Calculated properties

gaseous SiH2(OSiMe3), name: dihydrido(trimethylsiloxo)silicon by binary-encounter-Bethe (BEB) theory on G0W0 levels//ωB97X-D3(BJ) (remark: not checked against measurements) → electron energy at the ionization cross section maximum 70 eV
α-cristobalite SiO2(101) with 4.9 Q³ silanols/nm², C atom (in C9H24HfN3; bonded to 3 H and N; one of 3 alike) of the adsorbed product of the step O-H* + Hf(NEtMe)4 → O-Hf(NEtMe)3* + HNEtMe, adsorbed at an areal density of 0.61/nm² by r2SCAN ΔSCF on r2SCAN+rVV10 geometries (remark: not checked against measurements; the product may have lower forms) → C 1s CLS referenced to C bonded to 3 H and N in free Hf(NMeEt)4, average of 4 like atoms -0.24 eV, initial-state part of the C 1s shift relative to C bonded to 3 H and N in gaseous Hf(NEtMe)4, a mean over 4 such atoms 0.34 eV, screening contribution to the C 1s CLS relative to gas-phase TEMAHf (C bonded to 3 H and N, averaged over 4 such atoms) -0.58 eV
reaction Ru(MeCp)2* + O* → Ru(cyclo[C(CH2)CHCHCHCH])(MeCp)* + OH* on Ru(0001) precovered with 7.5 O per nm², A = 1.59 nm² by harmonic transition-state theory on RPBE//rev-vdW-DF2 (remark: may be too fast, as any rise to the separated fragments isn't counted) → lg(k_f/s⁻¹) at 200 °C, site-normalised, unit coverages 0.5, lg(k_f/s⁻¹) at 300 °C, site-normalised, unit coverages 2.8, lg(k_f/s⁻¹) at 400 °C, site-normalised, unit coverages 4.4
amorphous In-Ga-Zn oxide (In:Ga:Zn = 1:3:6), Ga atom (with a share of the trapped electrons; neighbours O at 1.85, 1.88 and 1.90 Å; nearest metal Zn at 2.38 Å; 2.46 Å from the defect) at an O vacancy holding one H (charge -1; as H on metal; the missing O was bonded to 2 Ga and 1 Zn; nearest metals Ga at 1.7 Å, Zn at 1.9 Å, Ga at 2.5 Å, Zn at 3.2 Å and Ga at 3.3 Å) by r²SCAN (remark: a learned potential made the glass; it may ionize in a larger cell; metals trap two of the electrons, and in HSE06 such forms are almost never as stable as charge +1) → increase in s-electron count within the atomic sphere relative to the same atom without the defect 0.09
pre-reaction complex for the gas-phase abstraction reaction Zn(C2H5)2 + NH2 → Zn(C2H4)(C2H5) + NH3, spin-1/2 state by PBE0-D3(BJ)//ωB97X-D3(BJ) (remark: not checked against measurements) → 298 K enthalpy referenced to the isolated reactants -95.1 kJ/mol
polar orthorhombic (space group No. 29) Hf0.5Zr0.5O2 with Mg on 3.12% of cation sites, compensating V_O on 1.56% and uncompensated V_O on 1.56% of O sites, mechanically free, single Zr16Hf15MgO62 SQS, monodomain, long axis as 1, polarization as 3, sign of P taken from the fluorite reference by LDA (remark: not checked against measurements) → elastic modulus C44 81 GPa, elastic modulus C55 85 GPa, elastic modulus C66 123 GPa
electron-attachment-induced ligand dissociation of gaseous Fe(CO)3(thf) into Fe(CO)3⁻ and THF, thf: tetrahydrofuran by ωB97M-V//ωB97X-D3(BJ) (remark: not checked against measurements; a ground state's spin is unsure) → minimum energy thermochemically required for the reaction at 0 K -0.35 eV
monoclinic ZrO2, interstitial germanium (Ge_i), in the energetically most favorable arrangement on its migration route by HSE06 (remark: a rival form or path lies close; not checked against measurements) → relaxation volume ΔV_rel of the 0 charge state 12.7 Å³
clean wurtzite ZnO(10-10), ordered monolayer of the thiol C11H25NS (R-SH → RS* + H*, R = 11-aminoundecyl, H* on a surface anion), grafting density 3.98 molecules/nm², 2 per simulation cell by rev-vdW-DF2 → count of tail torsion angles in the gauche state 0 per cell, average number of bonds between adsorbate and surface, N_b 1.5 per molecule, mean bonding distance between sulfur in the molecule and zinc in the surface 2.34 Å
adsorbate-free InN(11-20), reaction GeH4(g) → GeH3* + H* (dissociative adsorption; GeH3 goes to the N atom and H to the In atom) at two bonded surface atoms (bare In and bare N), surface supercell of 1.40 nm² by r2SCAN+rVV10 → change in activation energy on including ZPE, with the adsorbed state as the initial state -0.06 eV, ZPE correction to the transition state energy, referenced to the separated reactants -0.03 eV, ΔZPE_ads before reaction 0.03 eV, ZPE contribution to the overall reaction energy, from the separated reactants to the product 0.00 eV
an extra Mg atom in borosilicate glass with four B to 15 Si, charge +1, Fermi level at mid-gap, mean over cells' lowest sites by PBEsol on r2SCAN geometries (remark: not checked against measurements; the glass is a bond-switching model) → solution energy with bulk magnesium as the reference state 0.83 eV, incorporation energy relative to an isolated Mg atom -0.88 eV
NiCp adsorbed on Si-terminated NiSi2(111) precovered with 15.6 Ni per nm², A = 1.15 nm² by rev-vdW-DF2 (remark: this method missed its lab check on clean surfaces) → formation energy relative to Ni(s), CH4(g) and H2(g) 4.69 eV
In2O3 (Ia-3) doped with titanium to 4.8×10²⁰ cm⁻³ (1.56% of the indium sites), neutral dopant in a periodic supercell, site coordinated by 6 O, undoped r2SCAN lattice parameters, site symmetry 2, without SOC by TASK on r2SCAN geometries (remark: not checked against measurements; another form is close in energy, and other methods may prefer it) → ε̄ − E_V of the second-lowest Ti d level in the conduction band 5.79 eV, lower edge of the second-lowest Ti d resonance in the conduction band relative to the valence band maximum 5.43 eV, top of the second-lowest Ti d level in the conduction band above the valence band edge 6.00 eV, occupation of the second-lowest Ti d level in the conduction band 0.0 %, second-lowest Ti d conduction-band level weight on Ti 39 %
bare TiN(100) modified by 3:1 F-for-N replacement (8.4/nm²), recoil ejection of F from the surface, T = 0 K, cell area A = 0.71 nm², outward recoil ⊥ surface, outermost F bound to 1 surface Ti by r2SCAN molecular dynamics (remark: not checked against measurements; the fragment may still share charge with the slab where its flight was stopped) → threshold recoil energy 7.39 eV, minimum recoil energy for ejection over the removal energy at frozen geometry 1.17
CH3CH2NHCH3 adsorbate on the Co/Si-terminated CoSi2(110) facet by rev-vdW-DF2 (remark: this method missed its lab check) → E_ads (negative if bound) -1.24 eV, formation energy E_f with respect to gaseous CH4, NH3 and H2 1.20 eV
H-terminated 4H-SiC(11-20), reaction CH4(g) + H* → CH3* + H2(g) (exchange with a surface group; the two bonds swap partners) at a surface Si atom, simulation cell of area 1.07 nm² by r2SCAN+rVV10 (remark: its k-points omit Γ, so the gap may be too wide) → slab LUMO energy relative to vacuum after the reaction step (any gaseous product removed) -1.54 eV